crystal  space group  system  functional  minimum direct G0W0 band gap with spin-orbit coupling (HSE06 starting point) [eV]  minimum direct gap minus fundamental gap (G0W0 on HSE06, with spin-orbit coupling) [eV]
AgMg2AlSe4  I-42m  start: HSE06  G₀W₀@HSE06 (with r2SCAN's spin-orbit coupling added)  3.67  0.02
calcite-type ZnCO3  -  start: HSE06  G₀W₀@HSE06 (with r2SCAN's spin-orbit coupling added)  8.34  0.89